1. Al6Ni2CoRu3 in No. 38, Au_{Ru} (next to 8 Al, 2 Co, 1 Ni and 3 Ru), sublattice concentration 1/6: r2SCAN+SOC ΔE_sub 0.8 eV
2. InPdPtY in No. 186, Ti_{Y}, sublattice concentration 1/8: PET-MAD-S 1.6 (machine-learned potential) ΔE_sub 1.7 eV